Simulation summary

4H-SnS₂, Fe at the Sn position (Fe_Sn) by r²SCAN+rVV10 with HSE06 band edges → number of unpaired spins in charge state +1 3, number of unpaired spins in charge state 0 2, number of unpaired spins in charge state -1 1
Mg₃CdTe₄ in P4̄3m, cubic, Li at the Mg position (Li_Mg) by r²SCAN+rVV10 with HSE06 band edges → number of unpaired spins in charge state +1 0.00, number of unpaired spins in charge state 0 1, number of unpaired spins in charge state -1 0.00
BaSi₆N₈ in Imm2, orthorhombic, C at the N position (C_N), 4d position, fractional coordinates 0, 0.32, 0.14 by r²SCAN with HSE06 band edges → number of unpaired spins in charge state +1 0.00, number of unpaired spins in charge state 0 1, number of unpaired spins in charge state -1 0.00
ZnAlAsS in R3m, rhombohedral, Mn at the Zn position (Mn_Zn) by r²SCAN with HSE06 band edges → number of unpaired spins in charge state 0 5
Mg3WO6 in R-3, interstitial W by r²SCAN with HSE06 band edges (remark: further charges may be stable) → number of unpaired spins in charge state +6 0.00, number of unpaired spins in charge state +4 0.00, number of unpaired spins in charge state +2 2, number of unpaired spins in charge state +1 3, number of unpaired spins in charge state 0 0.00
CaY2S4 in Pnma, N on S's site, site 4c at 0.47 0.25 0.12 by r²SCAN with HSE06 band edges → number of unpaired spins in charge state +2 1, number of unpaired spins in charge state +1 0.00, number of unpaired spins in charge state 0 1, number of unpaired spins in charge state -1 0.00
Mg2HgTe3 in Cc, Mg vacancy, site 4a at 0.0 0.25 0.5 by r²SCAN+rVV10 with HSE06 band edges (remark: further charges may be stable) → number of unpaired spins in charge state +2 0.00, number of unpaired spins in charge state -1 1, number of unpaired spins in charge state -2 0.00
CdAl4Sb4S in R3m, Mg on Al's site, site 3a at 0 0 0.39 by r²SCAN+rVV10 with HSE06 band edges (remark: further charges may be stable) → number of unpaired spins in charge state 0 1, number of unpaired spins in charge state -1 0.00
AlTaO₄ in I4₁md, tetragonal, vacant Ta site (Va_Ta) by r²SCAN with HSE06 band edges (remark: further charges may be stable) → number of unpaired spins in charge state +1 0.00, number of unpaired spins in charge state 0 1, number of unpaired spins in charge state -1 0.00, number of unpaired spins in charge state -2 1, number of unpaired spins in charge state -3 2, number of unpaired spins in charge state -4 1
La2Pd2O5 in P42/m, La vacancy by r²SCAN with HSE06 band edges (remark: further charges may be stable) → number of unpaired spins in charge state -2 1, number of unpaired spins in charge state -3 0.00
Sr₆Pd₅O₁₅ in C2, monoclinic, interstitial H atom (Hᵢ) by r²SCAN with HSE06 band edges → number of unpaired spins in charge state +1 0.00, number of unpaired spins in charge state 0 1, number of unpaired spins in charge state -1 0.00
scheelite ScVO₄, Cl at the O position (Cl_O) by r²SCAN with HSE06 band edges (remark: further charges may be stable) → number of unpaired spins in charge state +1 0.00, number of unpaired spins in charge state 0 1